Computed values

* HfN/AlN (11 ML)/GaN at +0% strain with In in plane 5 of the channel: LDA (remark: planes in order from the GaN) sheet density 47.3 10¹²/cm², average Φ$_{B}$ 1.16 eV, minimum rumpling of a nitride plane 0.53 Å, 2DEG depth 8.85 Å, intersubband spacing 0.748 eV
* TiC/13 ML AlN/GaN at −2.4% strain with In in channel monolayer 2: PBE (remark: planes in order from the GaN) sheet density 16.9 10¹²/cm², average Φ$_{B}$ 2.41 eV, minimum rumpling of a nitride plane 0.61 Å, 2DEG depth 3.81 Å, intersubband spacing 1.04 eV
* −0.4%-strained heterostructure on GaN with the barrier sequence (AlN)_9(InN)_1, a top contact of NbN and In incorporated in channel plane 5: LDA (remark: planes in order from the GaN) sheet density 19.4 10¹²/cm², average Φ$_{B}$ 2.08 eV, minimum rumpling of a nitride plane 0.55 Å, 2DEG depth 9.60 Å, intersubband spacing 0.880 eV
* TiN on nitride planes Al·Al·Al·Al·Al·Al·Al·Al·Ga·Ga on GaN at +0.5% strain, In in channel plane 5: PBE (remark: planes in order from the GaN) sheet density 18.5 10¹²/cm², average Φ$_{B}$ 1.67 eV, minimum rumpling of a nitride plane 0.57 Å, 2DEG depth 9.89 Å, intersubband spacing 0.860 eV
* TaC on nitride planes Al·Al·Al·Al·Al·Al·Al·Al·Al·Al on GaN at −2.2% strain, In in channel plane 5: LDA (remark: planes in order from the GaN) sheet density 14.8 10¹²/cm², average Φ$_{B}$ 2.26 eV, minimum rumpling of a nitride plane 0.58 Å, 2DEG depth 10.0 Å, intersubband spacing 0.986 eV